ScCo2 (10-10) [P6_3/mmc] (12.4 Å thin film) was studied in r²SCAN+rVV10, where its DOS within ~0.2 eV of EF equals 0.750 states/eV per atom, its spin polarization around the Fermi energy equals -33.83 % and its highest spin magnetic moment among all atomic sites equals 1.954 μ_B.
A (010) film of Ir2MnTe6 (about 8 Å thick (on the ordered crystal's own axes), with Rh for the outermost Ir) was studied in PBEsol, where its DOS within ~0.2 eV of EF equals 0.595 states/eV per atom, its spin polarization around the Fermi energy equals -2.70 % and its highest spin magnetic moment among all atomic sites equals 3.187 μ_B.
A (100) slab of HfWSi (~10 Å thick, outermost Hf replaced by Zr) was studied in PBEsol, where its DOS within ~0.2 eV of EF equals 0.650 states/eV per atom.
Within HSE06, ScIrSn (10-10) [P-62m] (6.5 Å thin film) is found to have a DOS within ~0.2 eV of EF of 0.470 states/eV per atom.
Within LDA, Mn2AgAl3 (101) [P4/mmm] (10.7 Å thin film) is found to have a DOS within ~0.2 eV of EF of 0.603 states/eV per atom, a spin polarization around the Fermi energy of -20.52 % and a highest spin magnetic moment among all atomic sites of 3.988 μ_B.
Au3Cu [I4/mmm] was studied in PBEsol (remark: doubtful), where its DOS within ~0.2 eV of EF equals 0.255 states/eV per atom.
Within r²SCAN, a (110) film of Ta4Rh (about 10 Å thick ({310} on the underlying cubic axes), with Nb for the outermost Ta) is found to have a DOS within ~0.2 eV of EF of 1.198 states/eV per atom.
Sc3Ir2Cu (100) [Cmmm] (6.8 Å thin film) was studied in r²SCAN+SOC, where its DOS within ~0.2 eV of EF equals 0.632 states/eV per atom.
TiRuSi (100) [Pnma] (9.0 Å thin film) was studied in HSE06, where its DOS within ~0.2 eV of EF equals 0.434 states/eV per atom.
Within PBEsol, Lu2Au2In [P4/mbm] (remark: doubtful) is found to have a DOS within ~0.2 eV of EF of 0.554 states/eV per atom.
Within PBEsol, Ir3RhAl4 (100) [I4/mmm] (4.2 Å thin film) is found to have a DOS within ~0.2 eV of EF of 0.737 states/eV per atom.
Within MS-PBEl, a (110) film of Ir2Co (about 9 Å thick ({100} on the underlying cubic axes), with Rh for the outermost Co) is found to have a DOS within ~0.2 eV of EF of 1.165 states/eV per atom, a spin polarization around the Fermi energy of -5.51 % and a highest spin magnetic moment among all atomic sites of 1.453 μ_B.
Within BEEF-vdW, La5Ag4Cu (101) [P4/mmm] (14.5 Å thin film) is found to have a DOS within ~0.2 eV of EF of 1.128 states/eV per atom.
Within HSE06, Mg6Pt2Ag (10-10) [P-3m1] (4.0 Å thin film) (remark: doubtful) is found to have a DOS within ~0.2 eV of EF of 0.357 states/eV per atom.
Within BEEF-vdW, the (010) surface plane of orthogersdorffite (NiAsS) (11.2 Å thin film) is found to have a DOS within ~0.2 eV of EF of 0.609 states/eV per atom.
MgNb2Ir2 [P4/mbm] was studied in HSEsol, where its DOS within ~0.2 eV of EF equals 0.498 states/eV per atom.